{"formula": "noncentrosymmetric orthorhombic Pca2₁ polymorph of ZrO₂", "case": "(011) film, +1% biaxial strain, lowest-barrier unconstrained switching path found, 32 f.u.", "xc": "r2SCAN+rVV10", "remark": "the saddle is unconfirmed", "volume per cation site (at the transition state) [Å³]": 33.68, "calculated band gap (at the transition state) [eV]": 4.61}
{"formula": "h-BN-like BeO with 25% Mg substitution on the cation sublattice, layers constrained to be planar", "case": "fully relaxed, single Be₃₆Mg₁₂O₄₈ SQS", "xc": "r2SCAN+rVV10", "volume per cation site [Å³]": 16.80, "c/a ratio": 1.644}
{"formula": "rock salt Zn0.67Mg0.33O with Li on 8.33% of the cation sites and compensating vacancies on 4.17% of the O sites", "case": "stress-free, one quasi-random Zn28Mg16Li4O46 cell", "xc": "r2SCAN+rVV10", "volume per cation site [Å³]": 18.87}
{"formula": "wurtzite GaN with Mg on 8.33% of the cation sites and Ti on 8.33% of the cation sites", "case": "(0001) film at 0% biaxial strain, one quasi-random Ga40Mg4Ti4N48 cell, lowest unconstrained path found for polarization reversal in 48 formula units", "xc": "r2SCAN+rVV10", "volume per cation site (at the transition state) [Å³]": 23.37, "c/a ratio (at the transition state)": 1.641, "calculated band gap (at the transition state) [eV]": 2.11}
{"formula": "tetragonal (P42/nmc) ZrO2 with Sr on 3.12% of the cation sites, compensating vacancies on 1.56% of the O sites and uncompensated vacancies on 1.56% of the O sites", "case": "stress-free, one quasi-random Zr31SrO62 cell", "xc": "r2SCAN+rVV10", "volume per cation site [Å³]": 33.75}
{"formula": "polar orthorhombic (Pca21) HfO₂ with Ca on 6.25% of the cation sites and compensating vacancies on 3.12% of the O sites", "case": "epitaxial constraint: polar phase (111), biaxial strain -2%, orientation of lowest energy for this phase, 1 SQS, Hf₃₀Ca₂O₆₂", "xc": "r2SCAN+rVV10", "volume per cation site [Å³]": 32.73, "mean in-plane stress (positive if tensile) [GPa]": -7.9}
{"formula": "wurtzite AlN with Y on 33.3% of the cation sites", "case": "(0001) film at -1% biaxial strain, one quasi-random Al32Y16N48 cell, lowest unconstrained path found for polarization reversal in 48 formula units", "xc": "r2SCAN+rVV10", "volume per cation site (at the transition state) [Å³]": 25.48, "c/a ratio (at the transition state)": 1.619, "calculated band gap (at the transition state) [eV]": 2.93}
{"formula": "rock salt AlN with P on 8.33% of the anion sites", "case": "unstrained Al₄₈P₄N₄₄ supercell", "xc": "r2SCAN+rVV10", "volume per cation site [Å³]": 17.84}
{"formula": "antipolar Pbca phase of HfO₂ with Y substituted on 6.25% of the cation sites and 1.56% of the O sites vacant for charge compensation", "case": "epitaxial constraint: polar phase (111), biaxial strain 0%, orientation of lowest energy for this phase, 1 SQS, Hf₃₀Y₂O₆₃", "xc": "r2SCAN+rVV10", "volume per cation site [Å³]": 33.38, "mean in-plane stress (positive if tensile) [GPa]": 0.6}
{"formula": "wurtzite GaN with Ca on 16.7% of the cation sites and Nb on 8.33% of the cation sites", "case": "stress-free, one quasi-random Ga36Ca8Nb4N48 cell, uniform polarization reversal through the layered hexagonal structure", "xc": "r2SCAN+rVV10", "volume per cation site (at the transition state) [Å³]": 24.04, "c/a ratio (at the transition state)": 1.341, "calculated band gap (at the transition state) [eV]": 1.30}
{"formula": "(Sr, Ti) co-doped layered hexagonal AlN with 8.33% Sr and 8.33% Ti on the cation sites, layers held flat", "case": "fully relaxed, single Al₄₀Sr₄Ti₄N₄₈ SQS", "xc": "r2SCAN+rVV10", "volume per cation site [Å³]": 21.28, "c/a ratio": 1.273}
{"formula": "polar Pca2₁ ZrO₂ with cation-site fractions of 3.12% Sr and 3.12% Mo", "case": "zero stress, single Zr₃₀SrMoO₆₄ SQS, lowest-energy unconstrained switching path found, 32 f.u. reversed", "xc": "r2SCAN+rVV10", "volume per cation site (at the transition state) [Å³]": 34.44, "calculated band gap (at the transition state) [eV]": 2.60}
{"formula": "polar orthorhombic (Pca21) HfO₂ with Ti on 12.5% of the cation sites", "case": "(111) layer, 0% biaxial strain, one quasi-random Hf₂₈Ti₄O₆₄ structure, lowest polarization-inversion path found with no constraint on the path, 32 formula units", "xc": "r2SCAN+rVV10", "remark": "the saddle is unconfirmed", "volume per cation site (at the transition state) [Å³]": 33.90, "calculated band gap (at the transition state) [eV]": 3.78}
{"formula": "polar orthorhombic (Pca21) Hf₀.₅Zr₀.₅O₂ with Er on 6.25% of the cation sites and compensating vacancies on 1.56% of the O sites", "case": "(001) layer under equibiaxial strain of 0%, one Hf₁₅Zr₁₅Er₂O₆₃ special quasi-random cell, domain-wall-free switching through Pbcm with oxygen displaced across the cation layers", "xc": "r2SCAN+rVV10", "remark": "4f levels left out", "volume per cation site (at the transition state) [Å³]": 33.10, "calculated band gap (at the transition state) [eV]": 3.81}
{"formula": "wurtzite GaN co-doped with Mg (8.33% of cation sites) and Hf (8.33% of cation sites)", "case": "ε = +2% (biaxial), (0001) film, Ga₄₀Mg₄Hf₄N₄₈ SQS supercell, collective wurtzite-to-wurtzite inversion via the layered-hexagonal geometry", "xc": "r2SCAN+rVV10", "volume per cation site (at the transition state) [Å³]": 22.50, "c/a ratio (at the transition state)": 1.455, "calculated band gap (at the transition state) [eV]": 1.88}
{"formula": "Pbca HfO₂ doped with 3.12% Sr on the cation sublattice, with 1.56% charge-compensating plus 3.12% uncompensated vacancies on the O sublattice", "case": "fully relaxed, single Hf₃₁SrO₆₁ SQS", "xc": "r2SCAN+rVV10", "volume per cation site [Å³]": 33.08}
{"formula": "cation–anion codoped Pca2₁ Hf₀.₅Zr₀.₅O₂ (Y on 6.25% of cation sites, H on 3.12% of anion sites)", "case": "zero stress, single Hf₁₅Zr₁₅Y₂O₆₂H₂ SQS, lowest-energy unconstrained switching path found, 32 f.u. reversed", "xc": "r2SCAN+rVV10", "volume per cation site (at the transition state) [Å³]": 33.50, "calculated band gap (at the transition state) [eV]": 4.51}
{"formula": "polar orthorhombic (Pca21) ZrO₂ with Ba on 6.25% of the cation sites and compensating vacancies on 3.12% of the O sites", "case": "(111) layer, -2% biaxial strain, one quasi-random Zr₃₀Ba₂O₆₂ structure, lowest polarization-inversion path found with no constraint on the path, 32 formula units", "xc": "r2SCAN+rVV10", "volume per cation site (at the transition state) [Å³]": 33.80, "calculated band gap (at the transition state) [eV]": 4.00}
{"formula": "polar orthorhombic ZrO₂ (No. 29) with 3.12% of the anions replaced by N and 1.56% of the O sites vacant to balance charge", "case": "film normal (001), 0% biaxial strain, Zr₃₂O₆₁N₂ supercell, collective polarization reversal through Pbcm (No. 57), oxygen crossing the cation planes", "xc": "r2SCAN+rVV10", "volume per cation site (at the transition state) [Å³]": 33.40, "calculated band gap (at the transition state) [eV]": 3.05}
{"formula": "Fe-substituted wurtzite GaN (4.17% cation-site substitution)", "case": "fully relaxed, single Ga₄₆Fe₂N₄₈ SQS", "xc": "r2SCAN+rVV10", "volume per cation site [Å³]": 22.65, "c/a ratio": 1.628, "mean internal parameter u": 0.3767, "net spin moment of the cell (from a start with parallel spins) [μB]": 10}
{"formula": "layered hexagonal (held flat) Zn0.67Mg0.33O with S on 4.17% of the anion sites", "case": "stress-free, one quasi-random Zn32Mg16O46S2 cell", "xc": "r2SCAN+rVV10", "volume per cation site [Å³]": 22.84, "c/a ratio": 1.279}
{"formula": "polar orthorhombic (Pca21) HfO₂ with Sn on 6.25% of the cation sites", "case": "epitaxial constraint: polar phase (001), biaxial strain -2%, orientation of lowest energy for this phase, 1 SQS, Hf₃₀Sn₂O₆₄", "xc": "r2SCAN+rVV10", "volume per cation site [Å³]": 33.11, "mean in-plane stress (positive if tensile) [GPa]": -0.5}
{"formula": "(Li, Sc) co-doped layered hexagonal ZnO with 8.33% Li and 8.33% Sc on the cation sites, layers held flat", "case": "fully relaxed, single Zn₄₀Li₄Sc₄O₄₈ SQS", "xc": "r2SCAN+rVV10", "volume per cation site [Å³]": 22.55, "c/a ratio": 1.298}
{"formula": "antipolar Pbca phase of HfO₂ with La substituted on 6.25% of the cation sites and 1.56% of the O sites vacant for charge compensation", "case": "epitaxial constraint: polar phase (111), biaxial strain -1%, orientation of lowest energy for this phase, 1 SQS, Hf₃₀La₂O₆₃", "xc": "r2SCAN+rVV10", "volume per cation site [Å³]": 33.17, "mean in-plane stress (positive if tensile) [GPa]": -4.0}